Calculated properties

At the r²SCAN+rVV10 level, Nb5 Se8 (space group No. 12) shows an average Bader volume per Nb atom of 14.5 Å3 and an average Bader volume per Se atom of 24.7 Å3. At the r²SCAN+U+rVV10 level, Ag1 Br8 Mn2 Rb1 (space group No. 147) shows an average Bader volume per Rb atom of 30.0 Å3, an average Bader volume per Ag atom of 16.7 Å3, an average Bader volume per Mn atom of 14.4 Å3 and an average Bader volume per Br atom of 35.6 Å3. According to r²SCAN+rVV10, Bi3 Cu1 La5 (space group No. 193) has an average Bader volume per La atom of 26.1 Å3, an average Bader volume per Cu atom of 24.4 Å3 and an average Bader volume per Bi atom of 41.7 Å3. According to r²SCAN+rVV10, As3 La8 Se4 Te1 (space group No. 166) has an average Bader volume per La atom of 23.5 Å3, an average Bader volume per As atom of 35.2 Å3, an average Bader volume per Te atom of 39.9 Å3 and an average Bader volume per Se atom of 34.0 Å3. According to r2SCAN, Ag1 Fe4 Zr1 (space group No. 216) has an average Bader volume per Zr atom of 13.8 Å3, an average Bader volume per Fe atom of 13.5 Å3 and an average Bader volume per Ag atom of 18.1 Å3. According to r2SCAN, Al1 Ga1 Ni2 (space group No. 225) has an average Bader volume per Ni atom of 14.6 Å3, an average Bader volume per Ga atom of 12.2 Å3 and an average Bader volume per Al atom of 5.8 Å3. According to r²SCAN+rVV10, C4H9Br3FMnN (space group P21) has an average Bader volume per N atom of 10.8 Å3, an average Bader volume per H atom of 5.4 Å3, an average Bader volume per Mn atom of 12.1 Å3, an average Bader volume per C atom of 8.1 Å3, an average Bader volume per Br atom of 35.7 Å3 and an average Bader volume per F atom of 15.0 Å3. At the r2SCAN level, Cr3 Ga2 Mo3 (space group No. 25) shows an average Bader volume per Mo atom of 16.1 Å3, an average Bader volume per Cr atom of 12.1 Å3 and an average Bader volume per Ga atom of 14.4 Å3.